Within DFT-LDA, monoclinic VMn₂ (C2/m) (remark: doubtful) is found to have a density of states within about 0.2 eV of the Fermi energy of 1.483 states/eV per atom, a spin polarization near the Fermi level of 44.77 % and a largest on-site spin moment of 1.462 μB.
Within r2SCAN meta-GGA, tetragonal V₃Mo₅ (P4/mmm) (external pressure of 8 GPa) (remark: doubtful: the average over energy may be far from the value at the Fermi level itself, and can even change the other way) is found to have a density of states within about 0.2 eV of the Fermi energy of 0.528 states/eV per atom.
orthorhombic HfTaNbC₃ (Imm2) (-1% [100] uniaxial strain) was studied in BEEF-vdW, where its density of states within about 0.2 eV of the Fermi energy equals 0.301 states/eV per atom.
tetragonal Ba₂As (I4/mmm) (biaxially strained by +1.5% in the (100) plane) was studied in DFT (PBEsol), where its density of states within about 0.2 eV of the Fermi energy equals 0.627 states/eV per atom, its strain energy per atom equals 3.890 meV atom⁻¹ and its half-trace of the in-plane stress tensor (compression negative) equals 1.117 GPa.
Ba2Au (Fm-3m) was studied in DFT (PBEsol), where its density of states within about 0.2 eV of the Fermi energy equals 1.172 states/eV per atom, its mean Fermi speed equals 3.983 10⁵ m/s, its Voigt–Reuss–Hill shear modulus equals 6.86 GPa, its polycrystalline Young's modulus (Hill) equals 18.78 GPa, its elastic modulus C11 equals 49.36 GPa and its elastic modulus C12 equals 11.14 GPa.
orthorhombic PtCu₂Al (Pmm2) was studied in r2SCAN meta-GGA, where its density of states within about 0.2 eV of the Fermi energy equals 0.318 states/eV per atom, its mean Fermi speed equals 7.558 10⁵ m/s, its ħω_p (directional average) equals 6.636 eV and its mean ρ_0 × λ over crystal directions equals 9.749 10⁻¹⁶ Ω m².
Within DFT (PBEsol), trigonal SrLaAu₂P₂ (P3̄m1) (-1.2% [112̄0] uniaxial strain) is found to have a density of states within about 0.2 eV of the Fermi energy of 0.367 states/eV per atom, a strain energy per atom of 1.421 meV atom⁻¹ and a uniaxial stress (+ tensile, − compressive) of -1.704 GPa.
monoclinic MnV₂S₆ (C2/m) was studied in DFT-LDA, where its density of states within about 0.2 eV of the Fermi energy equals 0.426 states/eV per atom, its spin polarization near the Fermi level equals -29.29 % and its largest on-site spin moment equals 1.524 μB.
trigonal AgIr₂Sn₂ (P3̄m1) was studied in vdW-DF2, where its density of states within about 0.2 eV of the Fermi energy equals 0.581 states/eV per atom.
Within HSE06 hybrid DFT, tetragonal BaAg₃Ge (I4mm) (in the BaAg₃Pb lattice) is found to have a density of states within about 0.2 eV of the Fermi energy of 0.393 states/eV per atom.
tetragonal WRh (P4/mmm) was studied in vdW-DF2, where its density of states within about 0.2 eV of the Fermi energy equals 0.514 states/eV per atom and its mean Fermi speed equals 7.131 10⁵ m/s.
hexagonal V₃Mo₃Ge₂Si (P6̄2m) was studied in r2SCAN+SOC, where its density of states within about 0.2 eV of the Fermi energy equals 0.460 states/eV per atom.
Within r2SCAN meta-GGA, Hf2Au2CuZnAl2 (P-4m2) is found to have a density of states within about 0.2 eV of the Fermi energy of 0.318 states/eV per atom.
Within TASK, Ge2Sc2Se5 (R3m) is found to have a density of states within about 0.2 eV of the Fermi energy of 0.166 states/eV per atom.
Within DFT-LDA, ZrMoSi2 (Pmm2) is found to have a density of states within about 0.2 eV of the Fermi energy of 0.459 states/eV per atom and a mean Fermi speed of 5.331 10⁵ m/s.
hexagonal Cu₆Ge₂S (P6̄2m) (in the Pd₆Ge₂S lattice) was studied in DFT (PBEsol), where its density of states within about 0.2 eV of the Fermi energy equals 0.327 states/eV per atom.
Within DFT (PBEsol), PbWF6 (Fm-3m) (remark: doubtful: the average over energy may be far from the value at the Fermi level itself, and can even change the other way) is found to have a density of states within about 0.2 eV of the Fermi energy of 1.935 states/eV per atom.
hexagonal Ti₄AsN₂S (P6̄m2) was studied in HSE12s, where its density of states within about 0.2 eV of the Fermi energy equals 0.241 states/eV per atom.
CoAlSi (P21/m) (at 9 GPa) was studied in MS-B86bl, where its density of states within about 0.2 eV of the Fermi energy equals 0.455 states/eV per atom.
Within HSEsol, tetragonal LaSc₂Ga₂ (I4/mmm) is found to have a density of states within about 0.2 eV of the Fermi energy of 0.496 states/eV per atom.
tetragonal Co₂NiAl (P4/mmm) (external pressure of 3 GPa) was studied in r2SCAN+SOC, where its density of states within about 0.2 eV of the Fermi energy equals 0.645 states/eV per atom, its largest on-site spin moment equals 1.633 μB and its maximum on-site orbital magnetic moment (absolute value) equals 0.066 μB.
orthorhombic Sc₃GeTe₂ (Immm) (in the Sc₃SiTe₂ lattice) was studied in SCAN, where its density of states within about 0.2 eV of the Fermi energy equals 0.393 states/eV per atom.
tetragonal Mn₂PtGe (P4/mmm) was studied in DFT (PBEsol), where its density of states within about 0.2 eV of the Fermi energy equals 0.725 states/eV per atom, its mean Fermi speed equals 2.718 10⁵ m/s, its spin polarization near the Fermi level equals -4.46 %, its Voigt–Reuss–Hill shear modulus equals 81.17 GPa, its polycrystalline Young's modulus (Hill) equals 211.9 GPa and its elastic modulus C11 equals 246.1 GPa.
Within vdW-DF3-opt1, tetragonal GaAlNSb (P4̄m2) is found to have a density of states within about 0.2 eV of the Fermi energy of 0.343 states/eV per atom.
cubic ordered Ba₀.₅Ca₀.₅Zn₀.₅Mg₀.₅ (F4̄3m) was studied in optB88-vdW, where its density of states within about 0.2 eV of the Fermi energy equals 0.880 states/eV per atom and its mean Fermi speed equals 3.504 10⁵ m/s.
Within DFT-LDA, Li2IrIn (F-43m) is found to have a density of states within about 0.2 eV of the Fermi energy of 0.305 states/eV per atom and a mean Fermi speed of 8.145 10⁵ m/s.
Within HSE06 hybrid DFT, tetragonal CaCd₂GeSi (I4mm) is found to have a density of states within about 0.2 eV of the Fermi energy of 0.329 states/eV per atom.
orthorhombic AuPd (Pmmn) (in the AuCu lattice) was studied in AM05 (remark: doubtful: it relaxed to a cell whose proportions differ from the given one's by over 8%), where its density of states within about 0.2 eV of the Fermi energy equals 0.748 states/eV per atom and its mean Fermi speed equals 4.258 10⁵ m/s.
Within HSE06 hybrid DFT, monoclinic LaN₂ (C2/c) is found to have a density of states within about 0.2 eV of the Fermi energy of 0.463 states/eV per atom.
Within HSE06 hybrid DFT, trigonal diindium selenide (In₂Se) (P3̄m1) (biaxially strained by -0.5% in the (112̄0) plane) is found to have a density of states within about 0.2 eV of the Fermi energy of 0.260 states/eV per atom, a mean Fermi speed of 8.717 10⁵ m/s, a strain energy per atom of 0.271 meV atom⁻¹ and a half-trace of the in-plane stress tensor (compression negative) of -0.312 GPa.
rhombohedral YNiAuZn (R3m) was studied in DFT (PBEsol), where its density of states within about 0.2 eV of the Fermi energy equals 0.555 states/eV per atom and its mean Fermi speed equals 5.319 10⁵ m/s.
Within r2SCAN+rVV10, Sc2Cu2Zn (Immm) is found to have a density of states within about 0.2 eV of the Fermi energy of 0.752 states/eV per atom.